DFT results

| Compound | Case | Method | Remark | Electrostatic potential step (vacuum above minus below) [mV] |
|---|---|---|---|---|
| bilayer of H-WSTe (S-W-Te from the bottom) in AbA BcB stacking | site letters run upward through the stack, cations lowercase and anions uppercase | HSE06-D3(BJ) on r2SCAN+rVV10 geometries | not checked against measurements | 2824.6 |